First-principles data

GGA-PBE run on Cr2Cs6O5 [Cm], uniaxial strain ε = -0.5% along [100] finished: net magnetization = 0.31 Bohr magnetons per atom